First-principles data

Within r2SCAN shifted to the HSE06 gap, SrAg(SO4)2 [P-1] is found to have a computed absorption onset relative to the band gap of 0.05 eV, a threshold energy for direct absorption of 10 per micrometer of 2.17 eV, an absorption coefficient at 589 nm from direct transitions of 0.00 per μm and an ideal solar cell efficiency for a 0.5 μm thick absorber with direct absorption only of 18.7 %.

Within r²SCAN, Sc2MnFe2 [Pmmn] is found to have a zz component of the Sc electric-field-gradient tensor in its principal axis system of -2.97 ×10²¹ V/m², an EFG asymmetry parameter η at the Sc site of 0.22, a magnitude of CQ(Sc) of 15.8 MHz, a highest zero-field quadrupole resonance frequency of the Sc nuclei of 3.36 MHz, a zz component of the Mn electric-field-gradient tensor in its principal axis system of 4.39 ×10²¹ V/m² and an EFG asymmetry parameter η at the Mn site of 0.52.

Within r²SCAN, CoNiZnAl [P4mm] is found to have an average Bader charge of Co of -1.11 e, an average Bader charge of Ni of -1.01 e, an average Bader charge of Zn of 0.17 e and an average Bader charge of Al of 1.95 e.

Within r2SCAN+rVV10, HoTmAg2Te4 [Cmm2] (remark: 4f levels left out) is found to have an energy above the convex hull of 0.0 meV per atom, a volumetric mass density of 7.71 g/cm^3 and a formation enthalpy with spin-orbit coupling of -1.047 eV/atom.

K2UZr2Se6 [C2/m] was studied in r2SCAN+rVV10, where its average Bader charge of K equals 0.81 e, its average Bader charge of U equals 1.84 e, its average Bader charge of Zr equals 1.92 e and its average Bader charge of Se equals -1.22 e.

Within r²SCAN, YIn4 [Imma] is found to have an ε1 at 633 nm of -20 and an Im(ε) at 633 nm of 30.

Within r²SCAN, Ca3Ti2O7 [I4/mmm] is found to have an average Bader volume of Ca of 12.1 Å3, an average Bader volume of Ti of 6.4 Å3 and an average Bader volume of O of 13.5 Å3.

RbCmP4O12 [C2/c] was studied in r²SCAN, where its average Bader charge of Rb equals 0.91 e, its average Bader charge of Cm equals 2.35 e, its average Bader charge of P equals 3.88 e and its average Bader charge of O equals -1.56 e.

Cs2TlBi [P2_1/m] was studied in r2SCAN+rVV10, where its hole effective mass at 15° from [10−1] equals 0.88 mₑ, its hole effective mass along b equals 1.2 mₑ and its hole effective mass at 7° from [101] equals 2.0 mₑ.

Ir2AgZn3 [Cmmm] was studied in r²SCAN, where its ρλ figure of merit along the worst transport axis equals 22.6 ×10⁻¹⁶ Ω m².

Within r2SCAN+U, LaCe2UO8 [Pmmm] is found to have a me* (DOS) of 9.3 mₑ, a conduction band effective density of states Nc at room temperature of 7.1e+20 cm⁻³, a splitting between the lowest CB and the next like-spin CB of 0.00 eV, a hole effective mass mp* of 19 mₑ, a density of states effective mass of holes of 11 mₑ and an effective density of states in the valence band at room temperature of 9.3e+20 cm⁻³.

Ni3Ir [P6_3/mmc] was studied in r²SCAN, where its per-atom electron population of the occupied Ni(3d) states equals 8.7, its occupied Ni 3d band centre relative to EF equals -2.40 eV, its per-atom electron population of the occupied Ir(5d) states equals 8.1 and its occupied Ir 5d band centre relative to EF equals -3.52 eV.

Within r2SCAN+rVV10, Fr2NaAlAs2 [Ibam] is found to have a magnitude of CQ(As) of 50.2 MHz and a highest zero-field quadrupole resonance frequency of the As nuclei of 25.4 MHz.

Cs4TlSbCl12 [I41/amd] was studied in r2SCAN+rVV10, where its zz component of the Sb electric-field-gradient tensor in its principal axis system equals 0.196 ×10²¹ V/m², its EFG asymmetry parameter η at the Sb site equals 0.00, its magnitude of CQ(Sb) equals 2.57 MHz and its highest zero-field quadrupole resonance frequency of the Sb nuclei equals 0.772 MHz.

Within r²SCAN, Pd2RhSe2 [Ibam] is found to have an ε1 at 633 nm of 0.46 and an Im(ε) at 633 nm of 23.

Within r²SCAN, Be4H7Cl [Pmn2_1] is found to have a per-atom electron population of the occupied H(1s) states of 1.1, an occupied H 1s band centre relative to the VBM of -2.22 eV, a per-atom electron population of the occupied Cl(3p) states of 5.3 and an occupied Cl 3p band centre relative to the VBM of -1.64 eV.

Within r2SCAN+U, Tl2NpO2Cl4 [C2/m] is found to have a nearest-neighbour bond length d(Np–O) of 1.75 angstrom, a nearest-neighbour bond length d(Np–Cl) of 2.67 angstrom and a nearest-neighbour bond length d(Tl–Cl) of 3.29 angstrom.

Within HSE06, La2SnO [P4/nmm] is found to have a computed energy gap of 0.00 eV.

Within r²SCAN, Hf2ZrPt2 [P4/mbm] is found to have an unscreened plasma energy of the conduction electrons of 2.72 eV, a lowest principal unscreened plasma frequency of 2.33 eV, a lowest plasmon energy ħω_pl of 11.61 eV, a −ε′/ε″ (633 nm) of 0.24, a percentage of solar radiation absorbed by an opaque slab of 40 % and a visible light transmittance of a 10 nm film of 23 %.

LaBi6O4(PO4)4 [P-1] was studied in r²SCAN, where its per-atom electron population of the occupied La(5d) states equals 1.0, its occupied La 5d band centre relative to the VBM equals -5.92 eV, its per-atom electron population of the occupied La(4f) states equals 0.2, its occupied La 4f band centre relative to the VBM equals -4.68 eV, its per-atom electron population of the occupied Bi(6s) states equals 1.8 and its occupied Bi 6s band centre relative to the VBM equals -10.67 eV.

Within r2SCAN+rVV10, BiZr4Te3 [Pmmn] is found to have a per-atom electron population of the occupied Te(5s) states of 1.7, an occupied Te 5s band centre relative to EF of -12.33 eV, a per-atom electron population of the occupied Te(5p) states of 4.3 and an occupied Te 5p band centre relative to EF of -4.06 eV.

Within HSE06, FrSbCl6 [C2/c] is found to have a computed energy gap of 3.40 eV.

Within HSE06, tin(II) tungstate (SnWO4) [P2/c] is found to have a computed energy gap of 3.10 eV. Measurements on SnWO4 (β, cubic, P213) find a band gap of 2.6 eV.

Within r²SCAN, NbIr3 [Pm-3m] is found to have a 11 component of the elastic stiffness tensor in Voigt notation of 567 GPa, a 12 component of the elastic stiffness tensor in Voigt notation of 225 GPa and a 44 component of the elastic stiffness tensor in Voigt notation of 266 GPa.

PbIn2NpBr8 [P2/m] was studied in r2SCAN+U, where its magnetisation μ0M equals 0.075 T.

Within r²SCAN, FeRh6Pt [P-6m2] is found to have a DOS at EF of 1.09 per eV per atom.

Sn4Se3S2 [C2/m] was studied in r2SCAN+rVV10, where its 46 component of the elastic stiffness tensor in Voigt notation equals -4.7 GPa.

Within r²SCAN, Hf2Zn2Ga [Cmmm] is found to have a per-atom electron population of the occupied Ga(4p) states of 2.6 and an occupied Ga 4p band centre relative to EF of -2.93 eV.

Ra2NbMoO6 [Fm-3m] was studied in HSE06, where its computed energy gap equals 1.38 eV.

Sc3Zn2Sn [Cmmm] was studied in r²SCAN, where its average Bader charge of Sc equals 1.38 e, its average Bader charge of Zn equals -1.26 e and its average Bader charge of Sn equals -1.63 e.

Within r²SCAN, Co4NiAl5 [P4/mmm] is found to have a shear modulus of 119 GPa, a modulus of elasticity of 292 GPa, a lateral contraction ratio ν of 0.23, a volumetric mass density of 6.22 g/cm^3, a bulk modulus (K) of 179 GPa and a universal elastic anisotropy (AU) of 0.51.

Within r²SCAN, Sc6AsP2Te3 [C2/m] is found to have an average Bader volume of Sc of 11.5 Å3, an average Bader volume of As of 30.7 Å3, an average Bader volume of P of 29.1 Å3 and an average Bader volume of Te of 36.3 Å3.